Computed values

compound & symmetry & case & functional & remark & result \\
\hline
Ga$_3$CuBa$_2$Ge$_4$ & C222 & Zn$_{Ga}$ (4-fold site), site fraction 1/9 & r2SCAN meta-GGA & - & average DOS within approximately ±0.4 eV of the Fermi level 0.264 states/eV per atom \\
MoNb$_{14}$Ta & P4/mmm & V$_{Nb}$ (q = 0) (site 2 of 5), 32-atom simulation cell & AM05 & - & average DOS within approximately ±0.4 eV of the Fermi level 1.259 states/eV per atom \\
Al$_8$Cu$_3$Ni$_3$Ir$_2$ & P4mm & - & r2SCAN+SOC & - & average DOS within approximately ±0.4 eV of the Fermi level 0.327 states/eV per atom \\
CaMgNiGe2 & I-4m2 & Sr substituting for Ca, 1 in 5 & r2SCAN meta-GGA & - & average DOS within approximately ±0.4 eV of the Fermi level 0.477 states/eV per atom \\
β1-Cu3Al & - & Bi incorporated on the Al sublattice, site fraction 1/8 & HSE06 hybrid DFT & - & average DOS within approximately ±0.4 eV of the Fermi level 0.232 states/eV per atom \\
Al$_6$NbTi$_5$ & Immm & V$_{Al}$ (q = 0) (next to 4 Al, 1 Nb and 7 Ti), 36-atom simulation cell & HSE06 hybrid DFT & - & average DOS within approximately ±0.4 eV of the Fermi level 0.548 states/eV per atom \\
In$_6$N$_3$PAs$_2$ & P3m1 & - & r2SCAN+D4 & - & average DOS within approximately ±0.4 eV of the Fermi level 0.115 states/eV per atom \\
IrTa & Pmma & W$_{Ir}$ (site 1 of 2), site fraction 1/12 & MS-PBEl & - & average DOS within approximately ±0.4 eV of the Fermi level 0.756 states/eV per atom \\
Pt$_2$Rh$_3$Ru$_5$ & P3m1 & - & r2SCAN meta-GGA & - & average DOS within approximately ±0.4 eV of the Fermi level 1.140 states/eV per atom \\
Ni$_2$NdP$_2$ & I4/mmm & Ca$_{Nd}$, site fraction 1/5 & HSE06 hybrid DFT & - & average DOS within approximately ±0.4 eV of the Fermi level 0.265 states/eV per atom; spin polarization around the Fermi energy 0.57 %; total spin moment per cell 11.82 μ_B; maximum spin magnetic moment on a single atom 3.004 μ_B \\
Co$_3$Ru$_3$Mo$_2$ & P$\bar{6}$m2 & - & OFR2 & - & average DOS within approximately ±0.4 eV of the Fermi level 0.926 states/eV per atom \\
Rb2NbBr2I4 & C2/m & - & HISS & - & average DOS within approximately ±0.4 eV of the Fermi level 0.285 states/eV per atom \\
Ir$_4$Ba$_3$Ge$_4$ & I$\bar{4}$2m & Ru$_{Ir}$, site fraction 1/12 & r2SCAN+rVV10 & - & average DOS within approximately ±0.4 eV of the Fermi level 0.539 states/eV per atom \\
In$_2$Ag & Fm$\bar{3}$m & V$_{Ag}$ (q = 0), 24-atom simulation cell & r2SCAN meta-GGA & doubtful & average DOS within approximately ±0.4 eV of the Fermi level 0.353 states/eV per atom \\
L12 MnPt3 & Pm-3m & Pb substituting for Mn, 1 in 8 & HSE06 hybrid DFT & doubtful & average DOS within approximately ±0.4 eV of the Fermi level 0.488 states/eV per atom \\
Rh$_5$CrV$_2$ & Amm2 & - & DFT (PBEsol) & not the ground state & average DOS within approximately ±0.4 eV of the Fermi level 0.944 states/eV per atom; spin polarization around the Fermi energy -4.23 %; arithmetic mean of the Voigt and Reuss shear moduli 132.4 GPa; Hill Young's modulus E$_H$ 339.0 GPa; Γ-point frequency of the computational cell's topmost phonon branch 273.1 1/cm; energy relative to the composition-weighted average of Cr$_3$Rh$_5$ and V$_3$Rh$_5$ in their Amm2 forms -17.15 meV per atom \\
Ge$_5$SiC$_2$ & Pm & - & vdW-DF2 & - & average DOS within approximately ±0.4 eV of the Fermi level 0.155 states/eV per atom \\
Sn$_2$CuPd$_5$ & Pbam & Sn$_{Pd}$ (q = 0) (site 2 of 3), 32-atom simulation cell & r2SCAN meta-GGA & - & average DOS within approximately ±0.4 eV of the Fermi level 0.397 states/eV per atom \\
La2MnGaO6 & R-3 & - & DFT (PBEsol) & - & average DOS within approximately ±0.4 eV of the Fermi level 0.191 states/eV per atom; spin polarization around the Fermi energy 82.85 %; maximum spin magnetic moment on a single atom 3.310 μ_B \\
AlCu$_4$Hf & F$\bar{4}$3m & Cu$_{Hf}$ (q = 0), 48-atom simulation cell & OFR2 & - & average DOS within approximately ±0.4 eV of the Fermi level 0.354 states/eV per atom \\
Ba4Si3Ge9 & Cm & - & HSE06 hybrid DFT & - & average DOS within approximately ±0.4 eV of the Fermi level 0.321 states/eV per atom \\
TiZr$_2$Hf$_3$N$_6$ & P$\bar{3}$m1 & B$_{N}$ (site 3 of 3), site fraction 1/24 & r2SCAN+D3(BJ)+SOC & - & average DOS within approximately ±0.4 eV of the Fermi level 0.314 states/eV per atom \\
In$_7$Ir$_2$Ca & I4/mmm & V$_{Ir}$ (q = 0), 30-atom simulation cell & r2SCAN meta-GGA & - & average DOS within approximately ±0.4 eV of the Fermi level 0.440 states/eV per atom \\
Sn$_2$Co$_3$Sc$_2$ & Cm & - & r2SCAN meta-GGA & - & average DOS within approximately ±0.4 eV of the Fermi level 0.733 states/eV per atom \\